Simulation summary

Compound & System & Theory & Least positive oxygen partial atomic charge (Hirshfeld) [e] & Highest Hirshfeld charge on any O atom [e] \\
\hline
gaseous mmp⁺ & singlet, rearranged, cation of: 1-methoxy-2-methyl-2-propoxyl radical & ωB97X-D3(BJ) & -0.13 & -0.04 \\